Computed values

We ran DFT-r2SCAN on the (100) surface plane of Ba2Cu3VS6 (barium copper vanadium sulfide) [C2/c] (top layer Ba, then 3 S, from the bulk band edges) and found that its conduction band minimum below the vacuum level is 3.48 eV.